Simulation summary

In dangling bond (backed by two P and one O) with added OH near the interface of Al2O3 on In-terminated InP(001), 0.3 Å into the InP from interface 2, the lower cation-terminated (001) face of InP against Al2O3; HSE06 hybrid DFT (remark: one site in one model; the site was built around H, so may be tight; a lower structure may be missing; the passivant also bonds to other atoms; not checked against measurements); binding energy (positive if bound) relative to a free OH radical, charge 0 before and after: 4.16 eV
SiO<sub>2</sub> on strained Si<sub>0.75</sub>Ge<sub>0.25</sub>(110), lattice-matched in-plane to Si, Si dangling bond (backed by three Si, a centre of the Pb family) with added OH near the interface, 1.0 Å into the Si0.75Ge0.25 from interface 1; HSE06 hybrid DFT (remark: one site in one model; the site was built around H, so may be tight; a lower structure may be missing; its depth differs with its charge; not checked against measurements); binding energy (positive if bound) relative to a free OH radical, charge 0 before and after: 4.57 eV; OH binding energy (positive = bound), free-radical reference, Fermi level at the top of the Si<sub>0.75</sub>Ge<sub>0.25</sub> valence band: 4.57 eV; OH binding energy vs. the free radical, positive when bound, E<sub>F</sub> at Si<sub>0.75</sub>Ge<sub>0.25</sub> mid-gap: 4.57 eV; binding energy of OH (positive for bound) referenced to the free OH radical, E<sub>F</sub> at the conduction-band minimum of Si<sub>0.75</sub>Ge<sub>0.25</sub>: 4.32 eV
Ga dangling bond (backed by two As and one O) with added OH near the interface of Al2O3 on Ga-terminated GaAs(001), 0.7 Å into the GaAs from interface 1, the upper cation-terminated (001) face of GaAs against Al2O3; HSE06 hybrid DFT (remark: one site in one model; the site was built around H, so may be tight; a lower structure may be missing; the passivant also bonds to other atoms; its depth differs with its charge; not checked against measurements); binding energy (positive if bound) relative to a free OH radical, charge 0 before and after: 4.72 eV; OH binding energy (positive = bound), free-radical reference, Fermi level at the top of the GaAs valence band: 3.57 eV; OH binding energy vs. the free radical, positive when bound, E<sub>F</sub> at GaAs mid-gap: 4.19 eV; binding energy of OH (positive for bound) referenced to the free OH radical, E<sub>F</sub> at the conduction-band minimum of GaAs: 4.58 eV
a Si dangling bond (backed by two N and one O) with added OH near the interface of Si2N2O on Si(001), 3.4 Å into the amorphous Si2N2O from interface 2; HSE06 hybrid DFT (remark: one site in one model; the site was built around H, so may be tight; a lower structure may be missing; the passivant also bonds to other atoms; not checked against measurements); binding energy (positive if bound) relative to a free OH radical, charge 0 before and after: 4.69 eV; binding energy relative to the gas-phase OH radical (positive when bound), Fermi energy at the VBM of Si: 2.90 eV; ΔE<sub>b</sub> (positive if bound) vs. free •OH, E<sub>F</sub> = (E<sub>VBM</sub> + E<sub>CBM</sub>)/2 of Si: 3.46 eV; E<sub>b</sub> (>0 bound, free OH radical reference) with E<sub>F</sub> at the CBM of Si: 4.03 eV